DFT results

When a C atom (in C5H2F6O2; bonded to H and 2 C) of reacted hexafluoroacetylacetone (enol) (inserted into a surface Si-Si bond) on silicon (100) surface in the 2×1 reconstruction with one fluorine atom bonded to each dimer atom (adsorbed at a surface density of 0.85 × 10¹⁴ per cm²) is calculated with r²SCAN+rVV10 (remark: other products may be lower), the r(C-H) is 1.08 angstrom, the shortest C-C bond distance is 1.34 angstrom, the maximum bond distance r<sub>max</sub>(C–C) is 1.50 angstrom and the height above the topmost non-hydrogen atom of the adsorbate-free surface is 1.0 angstrom.